We ran PBEsol on the band of the bend of CH bonded to two C and Hf (mixed with the C-C stretch of CH bonded to two C and Hf; the 3rd highest in wavenumber of 5 such; 2 modes per cell) at the reacting site before the step O-Hf(C5H5)(NMe2)2* → O-HfH(C5H5)(NMe2)* + MeN=CH2 (earlier: HfCp(NMe2)3 binds at O-H and loses NMe2 as HNMe2) on hydroxylated (101) face of α-cristobalite SiO2 with 4.9 OH nm⁻² present as single silanols (cell area 1.6 nm²) (remark: not checked against measurements; rough, from few k-points) and found that its infrared intensity (per cell, summed over both in-plane directions) is 30 km/mol.
When the band of the Si-H stretch of SiH bonded to three Si (4 modes per cell) at the reacting site before the step Si-H* + SiCl4 → Si-SiCl3* + HCl on H-passivated Si(100)-2×1 surface made up of H–Si–Si–H dimers (cell area 1.2 nm²) is calculated with PBEsol (remark: not checked against measurements; rough, from few k-points), the infrared intensity (per cell, summed over both in-plane directions) is 75 km/mol.